Simulation summary

1. NaGe2N3 in Cmc21, no. 36: derived from HSE06, and from the study of self-trapping (r2SCAN, with the carrier's self-interaction removed), with any spin-orbit correction theoretical band gap (including any spin-orbit correction) minus the self-trapped hole level depth 2.84 eV
2. CsTaB2O6 in Pmn21, no. 31: derived from HSE06+D3, and from the study of self-trapping (r2SCAN, with the carrier's self-interaction removed), with any spin-orbit correction theoretical band gap (including any spin-orbit correction) minus the self-trapped hole level depth 2.41 eV